Crystal, System, Functional, Remark, Result
five-coordinate site of α-AlF₃(011̄2), "ligand transfer F* + SiCl(CH3)3 → Cl* + SiF(CH3)3, which hands Cl to a top Al atom (originally bonded to 5 F), lateral cell area of 1.92 nm²", HSE06-D3(BJ)//r²SCAN+rVV10, not checked against measurements; the ligand ends on another atom, reaction energy (from the separated reactants to the separated products) -0.05 eV; desorption energy of the gaseous product 1.04 eV
metal-ferroelectric-metal stack of (001)-oriented P4mm BaTiO₃ and Pt(001) electrodes at zero bias, "BaO-terminated, 17 cation planes thick, fcc Pt electrodes lattice-matched to the film, sharp monodomain model, top interface's terminal cations fully replaced by Pb, P pointing up, toward the top interface", RPBE on r²SCAN+rVV10 geometries, not checked against measurements, out-of-plane electric field in the film (negative if it opposes the polarization) -0.3 MV/cm
amorphous 4:1:1 indium-gallium-zinc oxide, "O atom (bonded to 3 In and 1 Ga; 2.49 Å from the defect) at an O vacancy with one H 2.9 Å away (charge -1; as H on metal; the missing O was bonded to 3 In and 1 Zn; the metals nearest to the vacant site are In at 1.9 Å, In at 2.1 Å, Zn at 2.2 Å, In at 2.2 Å and In at 3.6 Å)", r²SCAN, "not checked against measurements; a learned potential made the glass; it may ionize in a larger cell; metals trap two of the electrons, and in HSE06 such forms are almost never as stable as charge +1; without the cell's charged background, about 0.2 eV higher per unit of positive charge; with the core hole its sign may differ", initial-state O 1s binding-energy shift (relative to its element's mean in the defect-free film) 0.06 eV; initial-state O 1s binding-energy shift (relative to the same atom without the defect) 0.00 eV
amorphous In-Ga mixed oxide with a molar In-to-Ga ratio of 1:1, "Ga atom (neighbours O at 1.83, 1.85 and 1.86 Å; H at 1.64 Å; nearest metal In at 3.17 Å; 1.64 Å from the defect) at an O vacancy holding one H (charge -1; as H on metal; the missing O was bonded to 1 In and 2 Ga; nearest metals Ga at 1.7 Å, In at 2.0 Å, Ga at 3.0 Å, Ga at 3.5 Å and Ga at 3.5 Å)", r²SCAN ΔSCF, "not checked against measurements; a learned potential made the glass; it may ionize in a larger cell; metals trap two of the electrons, and in HSE06 such forms are almost never as stable as charge +1; includes a lasting rearrangement of the glass; without the cell's charged background, about 0.2 eV higher per unit of positive charge", core-level Ga 2p binding-energy shift (relative to its element's mean in the defect-free film) 0.66 eV